BiIn6Ni4Sb (Amm2) / DFT (r2SCAN) / average distance from Sb to its 15 nearest neighbors 3.170 Å